DFT results

Rb12Zn17GeS24 (space group C2), Li on Zn's site by the study of a defect (r2SCAN, against HSE06's band edges, with one trapped carrier's self-interaction removed) => dopant's formation energy in mid-gap -0.24 eV
Sc<sub>2</sub>Sn<sub>3</sub>Br<sub>12</sub> (space group P2<sub>1</sub>/m, No. 11), point defect In<sub>Sn</sub> by the study of a defect (r2SCAN+rVV10, against HSE06's band edges) => dopant's formation energy in mid-gap 0.38 eV
La6WO12 (space group R-3), Ca on La's site by the study of a defect (r2SCAN, against HSE06's band edges, with one trapped carrier's self-interaction removed) => dopant's formation energy in mid-gap 0.25 eV
SrLaBiZnO<sub>6</sub> (space group P2<sub>1</sub>, No. 4), point defect Li<sub>Zn</sub> by the study of a defect (r2SCAN, against HSE06's band edges) => dopant's formation energy in mid-gap 0.67 eV
ScRhO3 (space group R32), Mg on Sc's site by the study of a defect (r2SCAN, against HSE06's band edges) => dopant's formation energy in mid-gap -0.64 eV
SrB<sub>5</sub>C<sub>2</sub>N<sub>2</sub>H<sub>3</sub> (space group P1, No. 1), point defect Be<sub>B</sub> by the study of a defect (r2SCAN, against HSE06's band edges) => dopant's formation energy in mid-gap 0.90 eV
Ra<sub>2</sub>MgH<sub>2</sub>S<sub>2</sub> (space group I4/mmm, No. 139), point defect K<sub>Ra</sub> by the study of a defect (r2SCAN, against HSE06's band edges) => dopant's formation energy in mid-gap 1.40 eV
NaGaSi<sub>2</sub>N<sub>4</sub> (space group I-4, No. 82), point defect B<sub>Si</sub> by the study of a defect (r2SCAN, against HSE06's band edges) => dopant's formation energy in mid-gap 2.02 eV
CsRbBeSiTe<sub>4</sub> (space group C2, No. 5), point defect Li<sub>Be</sub> by the study of a defect (r2SCAN+rVV10, against HSE06's band edges, with one trapped carrier's self-interaction removed) => dopant's formation energy in mid-gap -0.06 eV
Cs<sub>3</sub>RbTlAl<sub>3</sub>S<sub>8</sub> (space group Cc, No. 9), point defect Be<sub>Al</sub> by the study of a defect (r2SCAN, against HSE06's band edges, with one trapped carrier's self-interaction removed) => dopant's formation energy in mid-gap 0.70 eV
KNaGa<sub>2</sub>O<sub>4</sub> (space group C2, No. 5), point defect Zn<sub>Ga</sub> by the study of a defect (r2SCAN, against HSE06's band edges, with one trapped carrier's self-interaction removed) => dopant's formation energy in mid-gap 0.39 eV
BaB5C2N2H3 (space group Cm), Be on B's site by the study of a defect (r2SCAN, against HSE06's band edges) => dopant's formation energy in mid-gap 1.04 eV